Simulation summary

We ran r2SCAN on an O atom (bonded to 1 In, 1 Ga and 2 Zn; 2.60 Å from the defect) at interstitial H (charge +1; as a hydroxyl; nearest metals Zn at 2.5 Å, Ga at 2.5 Å, In at 2.6 Å, Zn at 2.6 Å and In at 2.9 Å) in amorphous InGaZnO4 (a-InGaZnO4) (remark: such values missed their lab check; a learned potential made the glass; includes a lasting rearrangement of the glass) and found that its ¹⁷O C_Q is 2.03 MHz and its asymmetry parameter η of the electric field gradient tensor is 0.23.